Calculated properties

## gas-phase dissociation PMe2(OiPr) → PMe2 + OiPr
B2GP-PLYP-D3(BJ)//ωB97X-D3(BJ) results
remark: not checked against measurements
bond cleavage energy at 0 K: 3.66 eV

## gas-phase dissociation NbO(OH)(OiPr)2 → Nb(OH)(OiPr)2 + O
PBE0-D3(BJ)//ωB97X-D3(BJ) results
remark: not checked against measurements; a ground state's spin is unsure
bond cleavage energy at 0 K: 7.74 eV

## gas-phase dissociation Co(CO)2(NO)(py) → Co(CO)2(py) + NO, py: pyridine
PBE0-D3(BJ)//ωB97X-D3(BJ) results
remark: not checked against measurements
bond cleavage energy at 0 K: 1.95 eV

## gas-phase dissociation Co(CO)(NO)(NCMe) → Co(CO)(NCMe) + NO, NCMe: acetonitrile
CCSD(T)//ωB97X-D3(BJ) results
remark: not checked against measurements; some of this molecule's thresholds have a large triples correction; spin-contaminated
bond cleavage energy at 0 K: 1.63 eV

## gas-phase dissociation Mo(CO)5(py) → Mo(CO)4(py) + CO, py: pyridine
ωB97M-V//ωB97X-D3(BJ) results
remark: not checked against measurements
bond cleavage energy at 0 K: 1.47 eV

## the gas-phase dissociation ScEt3 → ScEt2 + C2H5
r²SCAN-D4//ωB97X-D3(BJ) results
remark: not checked against measurements
bond cleavage energy at 0 K: 2.75 eV

## the gas-phase dissociation SbH2(NiPr2) → SbH2 + NiPr2
ωB97M-V//ωB97X-D3(BJ) results
remark: not checked against measurements
bond cleavage energy at 0 K: 1.96 eV

## the gas-phase dissociation Mo(CO)5(thf) → Mo(CO)4(thf) + CO, thf: tetrahydrofuran
ωB97M-V//ωB97X-D3(BJ) results
remark: not checked against measurements
bond cleavage energy at 0 K: 1.36 eV

## gas-phase dissociation Hf(GeH3)(NMe2)3 → Hf(NMe2)3 + GeH3
B2GP-PLYP-D3(BJ)//ωB97X-D3(BJ) results
remark: not checked against measurements
bond cleavage energy at 0 K: 3.31 eV

## gas-phase dissociation MnCp(CO)(NH3) → MnCp(CO) + NH3
ωB97M-V//ωB97X-D3(BJ) results
remark: not checked against measurements; a ground state's spin is unsure
bond cleavage energy at 0 K: 0.53 eV

## gas-phase dissociation SeCl(NEt2) → Se(NEt2) + Cl
CCSD(T)//ωB97X-D3(BJ) results
remark: not checked against measurements
bond cleavage energy at 0 K: 2.52 eV

## the gas-phase dissociation SeCl(OSiMe3) → SeCl + OSiMe3
PBE0-D3(BJ)//ωB97X-D3(BJ) results
remark: not checked against measurements
bond cleavage energy at 0 K: 2.76 eV

## the gas-phase dissociation TeMe(OSiMe3) → Te(OSiMe3) + CH3
B2GP-PLYP-D3(BJ)//ωB97X-D3(BJ) results
remark: not checked against measurements
bond cleavage energy at 0 K: 2.17 eV

## gas-phase dissociation SiCl3(hfac) → SiCl2(hfac) + Cl, hfac: hexafluoroacetylacetonato
r²SCAN-D4//ωB97X-D3(BJ) results
remark: not checked against measurements
bond cleavage energy at 0 K: 2.30 eV

## gas-phase dissociation LaCp2H → LaCpH + Cp
r²SCAN-D4//ωB97X-D3(BJ) results
remark: not checked against measurements
bond cleavage energy at 0 K: 4.09 eV

## gas-phase dissociation RhCp(C2H4) → Rh(C2H4) + Cp
CCSD(T)//ωB97X-D3(BJ) results
remark: not checked against measurements; some of this molecule's thresholds have a large triples correction
bond cleavage energy at 0 K: 3.53 eV

## the gas-phase dissociation RhCp(PH3) → RhCp + PH3
CCSD(T)//ωB97X-D3(BJ) results
remark: not checked against measurements; a ground state's spin is unsure
bond cleavage energy at 0 K: 1.64 eV

## the gas-phase dissociation SiMe2F(NHSiMe3) → SiMe2F + NHSiMe3
CCSD(T)//ωB97X-D3(BJ) results
remark: not checked against measurements
bond cleavage energy at 0 K: 5.21 eV

## the gas-phase dissociation P(NEtMe)2(OH) → P(NEtMe)(OH) + NEtMe
PBE0-D3(BJ)//ωB97X-D3(BJ) results
remark: not checked against measurements
bond cleavage energy at 0 K: 2.89 eV

## the gas-phase dissociation Nb(O)HEt2 → Nb(O)Et2 + H
B2GP-PLYP-D3(BJ)//ωB97X-D3(BJ) results
remark: not checked against measurements
bond cleavage energy at 0 K: 3.02 eV

## the gas-phase dissociation Fe(CO)(NO)2 → Fe(NO)2 + CO
CCSD(T)//ωB97X-D3(BJ) results
remark: not checked against measurements
bond cleavage energy at 0 K: 1.30 eV

## gas-phase dissociation Ti(OMe)3(OSiMe3) → Ti(OMe)3 + OSiMe3
B2GP-PLYP-D3(BJ)//ωB97X-D3(BJ) results
remark: not checked against measurements
bond cleavage energy at 0 K: 5.03 eV

## the gas-phase dissociation Pt(CO)3(SMe2) → Pt(CO)2(SMe2) + CO
ωB97M-V//ωB97X-D3(BJ) results
remark: not checked against measurements
bond cleavage energy at 0 K: 0.64 eV